DFT results

Formula, Symmetry, System, Functional, Calculated VBM–CBM gap [eV]
ordered HgGaS1.5Se0.5, Cm, on the lattice of In2Ga2S3Se, MS-B86bl, 0.00
Sr3SbBr3, Pm-3m, on the lattice of Sr3AsBr3, HSE06 hybrid DFT, 2.04